1 ML H(fcc)/Ru(0001), surface Ru atom (bonded to 2 H and 9 Ru, and to S of the adsorbate; 0.1 Å above the adsorbate-free surface's top heavy atom; one of 2 alike) beside intact adsorbed SO2, areal coverage of 0.99 per square nanometer
functional: RPBE ΔSCF on r²SCAN+rVV10 geometries
remark: a bond of the surface opens
E_B(Ru 3d5/2) (E_F = 0, calibrated to one experimental line): 279.82 eV
XPS chemical shift of Ru 3d5/2 from the substrate component: -0.18 eV